formula & space group & case & method & remark & result \\
\hline
triclinic Pd4MgAs2 & P1, No. 1 & neutral missing arsenic atom (site 4 of 4), 28-site supercell & r2SCAN & - & average outward displacement of the defect's nearest neighbors 0.011 Å; largest host-atom relaxation distance 0.409 Å \\
orthorhombic perovskite scandium orthoaluminate & - & substitutional tellurium on the aluminum site, 1 in every 8 substituted & r²SCAN+rVV10 & - & substitution energy E_sub 11.60 eV \\
tetragonal ZnFeLa2C & P4/mmm, No. 123 & substitutional gallium on the zinc site, 16.7% Ga-doped & PBEsol & doubtful & density of states N(E) averaged over approximately E_F ± 0.4 eV 0.708 states/eV per atom; spin polarization near the Fermi level -3.70 %; net μ_spin per cell 0.172 μ_B; largest single-site spin moment (m_max) 0.922 μ_B \\
monoclinic ScClI2 & C2/m, No. 12 & - & HSE06+D3 & - & computed E_g (direct) 3.299 eV \\
rhombohedral ZnRh4Hf2Sc(10-10) & R-3m, No. 166 & d_slab = 5.2 Å & r2SCAN & - & average nearest-neighbor distance 2.566 Å; geometric slab thickness excluding atomic radii 3.898 Å; minimum interatomic distance 2.469 Å \\
orthorhombic Pt2Ni3U & Imm2, No. 44 & - & rVV10 & - & computed band gap 0.00 eV \\
Heusler GaMnCo2 & - & substitutional magnesium on the cobalt site, 1 in every 16 substituted & r2SCAN & - & lattice parameter along the a axis 5.735 Å; average bond length at the dopant site (8 nearest neighbors) 2.591 Å; volume change per atom 3.068 % \\
PtCo & - & (001) thin film, ~7 Å thick, outermost Pt replaced by Rh & PBEsol & - & vacuum work function 5.11 eV \\
tetragonal In6Pd & P4/mmm, No. 123 & substitutional gallium on the indium site (site 1 of 3), 1 in every 24 substituted & PET-OMAD-S (machine-learned potential) & - & substitution energy E_sub 0.08 eV \\
PtAl8 & I4/mmm & Ir substituting for Pt, 1 in 8 & r2SCAN & - & density of states N(E) averaged over approximately E_F ± 0.4 eV 0.378 states/eV per atom \\
BaSr3Sb2O & I4mm & (100) surface, 5.0 Å film & BLYP+D3 & doubtful & computed E_g (direct) 1.361 eV \\
cubic K2SCl6 & Fm-3m, No. 225 & neutral missing chlorine atom, 36-atom cell, μ_i = μ_i(pure element) & MS-PBEl & doubtful: it includes the strain energy of another functional's geometry & defect formation enthalpy ΔH_f 0.59 eV \\
orthorhombic NiPt5GeSi2(010) & Amm2, No. 38 & d_slab = 17.3 Å & BEEF-vdW & - & density of states N(E) averaged over approximately E_F ± 0.2 eV 0.257 states/eV per atom \\
cubic AlRuMnTi(110) & F-43m, No. 216 & d_slab = 8.4 Å & PBEsol & - & density of states N(E) averaged over approximately E_F ± 0.2 eV 0.903 states/eV per atom; spin polarization near the Fermi level -38.67 %; largest single-site spin moment (m_max) 3.279 μ_B \\
Cu2HgSiS2Te2 & C2 & Ag substituting for Cu, 1 in 8 & r2SCAN & - & substitution energy E_sub 0.17 eV \\
monoclinic WTi4 & P21/m, No. 11 & - & optPBE-vdW & - & density of states N(E) averaged over approximately E_F ± 0.2 eV 1.419 states/eV per atom \\